Computed values

Task: estimate the ωB97M-V//ωB97X-D3(BJ) result for gaseous SiH2I (name: iodosilyl radical).
Answer: cation energy change on optimisation from the neutral molecule's geometry -0.84 eV and anion energy change on optimisation from the neutral molecule's geometry -0.76 eV

Task: estimate the ωB97X-D3(BJ) result for gaseous PCl2(SH)⁺ (doublet, cation of: dichloro(sulfanyl)phosphine).
Answer: zero point energy (ZPE) 0.388 eV, smallest harmonic wavenumber 170 1/cm and highest normal-mode frequency (harmonic) 2698 1/cm